* amorphous 1:1:4 indium-gallium-zinc oxide, Zn atom (bonded to 4 O; 3.55 Å from the defect) at interstitial H (charge -1; as a hydroxyl; nearest metals In at 2.4 Å, Zn at 2.5 Å, In at 2.6 Å, Zn at 2.6 Å and Ga at 3.5 Å): r2SCAN meta-GGA (remark: such values missed their lab check; a learned potential made the glass; it may ionize in a larger cell; metals trap two of the electrons, and in HSE06 such forms are almost never as stable as charge +1) ⁶⁷Zn quadrupole coupling constant (C_Q) 10.7 MHz, quadrupolar asymmetry 0.57
* yttrium-doped wurtzite AlN (8.33% of cation sites), stress-free, one quasi-random Al44Y4N48 cell: r2SCAN+rVV10 mean BEC of Al perpendicular to c 2.55 e, mean Z*_zz of Al (z ∥ c) 2.70 e, mean BEC of Y perpendicular to c 3.20 e, mean Z*_zz of Y (z ∥ c) 3.35 e, mean BEC of N perpendicular to c -2.61 e, mean Z*_zz of N (z ∥ c) -2.76 e
* gaseous MoMeF, name: fluoro(methyl)molybdenum: B2GP-PLYP-D3(BJ)//ωB97X-D3(BJ) (remark: not checked against measurements; a ground state's spin is unsure) adiabatic electron affinity 0.95 eV, first VDE of the corresponding monoanion 1.90 eV
* dried amorphous SiO2, with strained, exposed Si and 1.4 free OH per nm², surface O atom (bonded to Si, and to C of the adsorbate; 0.2 Å below the adsorbate-free surface's top heavy atom) beside reacted butanal (inserted into a surface Si-O bond), coverage 0.69 per nm²: r2SCAN on r2SCAN+rVV10 geometries (remark: one small patch, and a learned potential made the glass; the surface is metastable, as it has a lower form; other products may be lower) ground-state q_Bader(O) -1.39 e, net Bader charge of the core-ionized oxygen atom, core-hole charge included -0.78 e
* unsupported 6-cation-layer HfO2 (010) slab cleaved from the monoclinic P21/c phase, with 1 × (O replaced by 2 Cl) on each face per 26 Å² cell: r2SCAN+rVV10 (remark: not checked against measurements) average cation Bader charge in cation layer 1 from the surface (averaged over both surfaces) 2.54 e, average cation Bader charge in cation layer 2 from the surface (averaged over both surfaces) 2.65 e, average cation Bader charge in cation layer 3 from the surface (averaged over both surfaces) 2.65 e
* hcp Ru(0001) / 6 atomic planes of Ta-terminated anti-CdI2-type Ta2N(0001) / hcp Ru(0001) junction, listed from the bottom up, matched at 9:7:9 surface cells, strained by up to 0.2%, each crystal's close-packed rows turned from the last one's by 19° then 19°: LAK + Landauer transport (remark: the same calculation in r2SCAN missed its lab check on sharp joins of pure metals; an idealized interface) ASR (area-specific resistance) 1.50 fΩ m², mean electron reflection probability 71.9 %, area-normalised Landauer conductance, G/A 0.4796 ×10¹⁵ S/m²
* Zn diffusion along the Σ5(210)[001] STGB in fcc Cu: r2SCAN meta-GGA (remark: this method missed its lab check) E_seg relative to the most stable bulk Cu site (negative = bound) -0.16 eV
* trigonal W2C [No. 162], vacancy-mediated migration of nickel, on W's site, paired with a vacancy of W: r2SCAN meta-GGA (remark: not checked against measurements) vacancy–solute binding energy, positive for attraction 0.27 eV
* all-amorphous Y2O3-on-SiO2 stack, model's 8 Y atoms bonded to five O in the amorphous Y2O3 in a stack: PBEsol on HSE06 geometries (remark: atoms' shifts narrowly missed their lab check; one small model of the interface) ⟨ΔE_B⟩ of Y 3d (initial state, zero at the mean line inside the amorphous Y2O3) 0.08 eV, minimum Y 3d binding energy shift without final-state screening, measured from the average line inside the amorphous Y2O3 -0.63 eV, highest initial-state contribution to the yttrium 3d binding-energy shift relative to the mean line inside the a-Y2O3 0.49 eV
* polar orthorhombic (Pca21) ZrO2 with Gd on 6.25% of the cation sites, Ce on 3.12% of the cation sites and compensating vacancies on 1.56% of the O sites, stress-free, one quasi-random Zr29Gd2CeO63 cell: r2SCAN+rVV10 volume per cation site 34.55 Å^3, average anion off-centering along the polar direction, relative to the fluorite sites 0.258 Å
* SiF4 adspecies on the Si termination of CoSi2(111): RPBE//rev-vdW-DF2 (remark: the same calculation in rev-vdW-DF2 missed its lab check) adsorption energy ΔE_ads (exothermic negative) 0.08 eV, formation energy referenced to gas-phase HF, SiH4 and H2 -4.55 eV
* gaseous SiF2(OH)2, name: difluorodihydroxysilane: ωB97X-D3(BJ) E_ZPE 0.952 eV, lowest harmonic frequency 144 cm^-1, highest harmonic frequency ω_max 3941 cm^-1